Mg2O3V (space group C2/m, #12) by r²SCAN => computed VBM–CBM gap 1.51 eV
RbAgSe (space group P4/nmm) by HSE06 => computed VBM–CBM gap 1.43 eV
Cu2O3Sr (space group P4/mmm, #123) by r²SCAN => computed VBM–CBM gap 0.00 eV
ClFH6Si2 (space group Cm, #8) by r2SCAN+D4 => computed VBM–CBM gap 6.11 eV
In4S4SnTe (space group R3m, #160) by HSE06 => computed VBM–CBM gap 0.58 eV
AlCa2Li (space group Fm-3m, #225) by r²SCAN => computed VBM–CBM gap 0.00 eV
AuF3Lu2O2 (space group R-3m, #166) by HSE06 => computed VBM–CBM gap 4.03 eV
AuKSb (space group Pmmn, #59) by r²SCAN => computed VBM–CBM gap 0.47 eV
ErH6MgRu (space group F-43m, #216) by r²SCAN (remark: 4f levels left out) => computed VBM–CBM gap 0.00 eV
NaNdS2 (space group R-3m, #166) by HSE06 (remark: 4f levels left out) => computed VBM–CBM gap 2.94 eV
lutetium sesquiselenide (space group Pnma, #62) by HSE06 => computed VBM–CBM gap 1.11 eV
dipotassium tetrafluoroberyllate (space group Fd-3m, #227) by HSE06 => computed VBM–CBM gap 8.16 eV